Computed values

compound, space group, case, method, result
aluminium nitride, -, "Cl at the N position (Cl_{N}), substitution level 1/36", HSE, energy of substitution 8.73 eV
Li3SbO4, P2/c, -, rSCAN, calculated minimum vertical band gap 4.145 eV
Ir3 Sn2 Ti2, "R3m, #160", "(11-20) face, film 8.8 angstroms in thickness", r²SCAN, DOS within ~0.2 eV of EF 0.461 states/eV per atom
Al1 Mg1 Rh2, "P4/mmm, #123", "neutral antisite Mg on the Al sublattice (Mg_{Al}), periodic cell with 32 atoms", r²SCAN, DOS within ~0.4 eV of EF 0.321 states/eV per atom